Simulation summary

DD-PBE0 on HSE06 geometries run on wurtzite GaN [P63mc], complex of a scandium substitutional on gallium and a calcium substitutional on gallium, charge 0, spin 1/2, about C1 symmetry, nucleus: Ga with 4 N at 1.93 to 1.95 Å, 3.36 Å from the atom with the most spin finished: quadrupole coupling eQVzz/h of ⁶⁹Ga = -3.86 MHz, net spin on the atom (in its Voronoi cell) = -0.002 electrons